Computed values

SnTaS$_{2}$ (P6$_{3}$/mmc, hexagonal) (element: Sn) was studied in r2SCAN+rVV10, calibrated, where its δ$_{IS}$(¹¹⁹Sn) equals 3.06 mm/s.